DFT results

With PBEsol ΔSCF on r2SCAN+rVV10 geometries, we obtain for a surface Hf atom (bonded to 4 O and 2 F, and to F of the adsorbate; 3.4 Å below the adsorbate-free surface's top heavy atom) beside intact adsorbed WF6 on amorphous HfO2 with a surface fluorine density of 6.7 nm⁻² (coverage 0.84 per nm²) (remark: its lab check passed, but had no case like this; one small patch, and a learned potential made the glass; the surface is metastable, as it has a lower form; its calibration, in a metal, may not carry over; a bond of the surface opens; less sure for a transition metal in a compound) an EB(Hf 4f7/2) (adsorbate-free surface E_vac = 0, calibrated to one experimental line) of 22.39 eV.